Calculated properties

| Crystal | Space group | System | Method | Remark | Electron affinity [eV] |
|---|---|---|---|---|---|
| InAlO3(100) surface | Pnma | 5.2 Å thick | HISS+SOC | - | 3.98 |
| YTlGeBr6(11-20) surface | P312 | 14.4 Å thick | r2SCAN meta-GGA | - | 3.04 |
| Na2US3(010) surface | C2/m | 5.9 Å thick | r2SCAN meta-GGA | doubtful | 2.75 |
| CsLiCdO2(010) surface | P-1 | 5.6 Å thick | HSE06 hybrid DFT | - | 1.67 |
| alpha-cristobalite germanium(IV) oxide(100) surface | P41212 | 12.5 Å thick | DFT-LDA | - | 5.21 |
| TlHCl2 | P21/m | atomically thin sheet, number of layers: 1 | DFT-LDA | - | 3.49 |
| Cs2PdSb2(010) surface | Cmcm | 22.6 Å thick | HISS | - | 1.28 |
| TiMo2S3Se3 | Cm | sheet, 2 layers | HSE06+D3 | doubtful | 5.50 |
| thallium(III) oxychloride (TlOCl) | - | substitutional Br on the Cl site (Br_{Cl}) in a sheet, substituted fraction x = 1/8 | HSEsol | doubtful | 6.11 |
| Ca4InSb | P4/mmm | (101) surface, 4.3 Å film | r²SCAN+SOC | - | 2.08 |
| caesium silver bismuth chloride (Cs2AgBiCl6) | I4/m | (100) surface plane, 7.5 Å thick | GGA-PBEsol | - | 3.63 |
| monoclinic ScOF | P21/c | (010) surface, 5.1 Å film | GGA-PBEsol | - | 1.20 |
| Pb2CdI6 | P-31m | atomically thin sheet, 2-layer stack | HSE12 | - | 3.41 |
| Mg2CdTe3(010) surface | Cc | 20.5 Å thick | TASK | - | 2.60 |
| Pb3S2Se(010) surface | P21/m | 6.0 Å thick | r2SCAN meta-GGA | - | 2.66 |
| MgCu2SiSe3Te(010) surface | Cm | 12.2 Å thick | PBEsol+U | - | 3.92 |